Calculated properties

InAlS2 (C2/c) by GGA-PBE → ΔEf -0.82 eV per atom
Lu2Hf4O11 (Cm) by HSE → calculated smallest valence-to-conduction band separation at the same k-point 6.28 eV, D_calc 10.22 g/cm^3, energy above the convex hull of competing phases 4 meV atom⁻¹
ZnRhF6 (R-3) by r²SCAN → calculated smallest valence-to-conduction band separation at the same k-point 0.37 eV
LiThNSe (R-3m) by r²SCANh → magnetization M 0.00 μ_B/atom
NbMnAs (Pnma) by LDA → mean atomic volume 13.7 Å^3/atom
CuRhF6 (R-3) by r²SCAN → magnetization M 0.25 μ_B/atom
double perovskite strontium copper tellurate by HSE → ΔEf -1.87 eV per atom
TlBiSe2 (thallium bismuth selenide) (R-3m) by r²SCAN+rVV10 → mean atomic volume 29.9 Å^3/atom
Na2Sr(OH)2S·6H2O (Pm) by r²SCAN+rVV10 → magnetization M 0.00 μ_B/atom
K2ThCl6 (I4/m) by HSE → calculated smallest valence-to-conduction band separation at the same k-point 6.64 eV
CsRuBr6 (R-3m) by r²SCAN+rVV10 → largest site-resolved magnetic moment 1.83 μ_B, saturation magnetisation μ_0M_s 0.00 T, magnetic energy difference ΔE = E_other − EFM (lowest-energy other order) -15 meV per magnetic atom
NaCoS2 (R-3m), start: r²SCAN by GW (G₀W₀@r²SCAN) → calculated band gap 1.54 eV